HSE06 + SOC run on MgPSe2S (space group C2/m), conduction-band electrons finished: Seebeck coefficient at 300 K (doping 1e+18 per cm³) = -581 μV/K, Seebeck coefficient at 300 K (doping 1e+19 per cm³) = -383 μV/K, Seebeck coefficient at 300 K (doping 1e+20 per cm³) = -193 μV/K, Seebeck coefficient at 300 K (doping 1e+21 per cm³) = -52 μV/K
HSE06 + SOC run on TlCu3Se2 (space group C2/m) finished: undoped conductivity over relaxation time (300 K) = 1.6e-05 ×10¹⁸ per Ω m s, undoped conductivity over relaxation time (600 K) = 0.020 ×10¹⁸ per Ω m s, undoped conductivity over relaxation time (900 K) = 0.28 ×10¹⁸ per Ω m s
HSE06 + SOC run on stannite Cu2ZnSiTe4 (space group I-42m) finished: undoped conductivity over relaxation time (a, 600 K) = 0.0012 ×10¹⁸ per Ω m s, undoped conductivity over relaxation time (a, 900 K) = 0.035 ×10¹⁸ per Ω m s, undoped conductivity over relaxation time (c, 600 K) = 0.0010 ×10¹⁸ per Ω m s, undoped conductivity over relaxation time (c, 900 K) = 0.030 ×10¹⁸ per Ω m s
r²SCAN+U run on NiGeF6 (space group R-3), 300 K finished: median free path (heat carriers) = 29 nm, median speed (heat carriers) = 3.3 km/s, median lifetime (heat carriers) = 9.4 ps
r²SCAN run on Mg2ZnF6 (space group Pnnm) finished: highest polar longitudinal frequency = 582 cm-1
r²SCAN + SOC run on orthorhombic OsB2 (space group Pmmn) (remark: The undoped crystal's own electrons and holes change the coefficient by 10 μV/K or more up to 10²¹ per cm³ at 300 K, up to 10²¹ at 600 K and up to 10²¹ at 900 K, and the second set's often at heavier doping and lower temperature too. Those values, of which some even have their sign reversed, hang on the overlap, and on giving electrons and holes the same relaxation time. r2SCAN can close a real gap. HSE06 gives these bands no gap) finished: undoped conductivity over relaxation time (c, 300 K) = 390 ×10¹⁸ per Ω m s, undoped conductivity over relaxation time (c, 600 K) = 390 ×10¹⁸ per Ω m s, undoped conductivity over relaxation time (c, 900 K) = 400 ×10¹⁸ per Ω m s
r²SCAN run on Ba3TiMoO8 (space group R3m) (remark: has imaginary modes; without LO-TO splitting) finished: highest zone-center phonon = 930 cm⁻¹
r²SCAN and r²SCAN+rVV10 run on MgCd3Te4 (space group I-42m) finished: refractive indices for light polarised (across c) = 2.584, refractive indices for light polarised (along c) = 2.581